Computed values

When interstitial carbon near the 4H-SiC(1-100)/SiO2 interface (1.2 Å inward from interface 2 in amorphous SiO2, bonded to 1 C + 3 Si at q = +2 and to 4 Si at q = -2) is calculated with TASK (remark: one site in one model; shallow levels aren't counted; includes a wider rearrangement of the stack; the defect moves or rebonds away from this site), the thermodynamically stable charge state with EF at the 4H-SiC valence band maximum is 1 e and the stable charge state for EF at the 4H-SiC conduction band minimum is -2 e.